Formula & Symmetry & Method & Remark & Calculated optical absorption onset relative to Eg [eV] & Optical absorption edge at 10 μm⁻¹ (direct transitions only) [eV] & Coefficient of direct absorption for 589 nm light [per μm] & Limiting efficiency of a 0.5-micrometre-thick solar cell based on the direct absorption spectrum [%] \\
\hline
Ag2GeTe2S & Cmc21 & r2SCAN+rVV10 shifted to the HSE06 gap & - & 0.33 & 1.38 & 20 & 18.1 \\
LaMnN3 & P-1 & r2SCAN shifted to the HSE06 gap & - & 0.07 & 1.94 & 11 & 28.6 \\
Li3Tm3ZrSe8 & R-3m & r2SCAN shifted to the HSE06 gap & 4f levels left out & 0.14 & 2.87 & 0.79 & 18.5 \\
K2TbYSe4 & P2/m & r2SCAN+rVV10 shifted to the HSE06 gap & 4f levels left out & 0.78 & 3.60 & 0.00 & 1.1 \\
RhAsCl2 & P3m1 & r2SCAN+rVV10 shifted to the HSE06 gap & - & 0.40 & 3.06 & 0.00 & 5.1 \\
Rb3RhF7 & Cm & r2SCAN shifted to the HSE06 gap & - & 0.06 & 5.42 & 0.00 & 4.5 \\
Ba2SrAs2 & P-3m1 & r2SCAN+rVV10 shifted to the HSE06 gap & - & 0.42 & 1.84 & 15 & 19.9 \\
RbBaBiO4 & I4mm & r2SCAN shifted to the HSE06 gap & - & 0.43 & 3.06 & 0.00 & 5.1 \\
SrYCuSe2S & Cmcm & r2SCAN shifted to the HSE06 gap & - & 0.75 & 3.65 & 0.00 & 7.0 \\
ternary skutterudite Ge3Ir2S3 & R-3 & r2SCAN shifted to the HSE06 gap & - & 0.31 & 2.76 & 2.7 & 19.7 \\
ReH2Cl6 & C2/c & r2SCAN+rVV10 shifted to the HSE06 gap & - & 0.03 & 3.09 & 0.00 & 7.1 \\
Na4Er3YSe8 & R-3m & r2SCAN+rVV10 shifted to the HSE06 gap & 4f levels left out & 0.99 & 3.72 & 0.00 & 0.6 \\